DFT results

Crystal  Symmetry  System  Functional  Surface energy [J/m²]
monoclinic VTaO₄(001) surface  P2₁/c, No. 14  d_slab = 10.0 Å  DFT (PBEsol)  1.37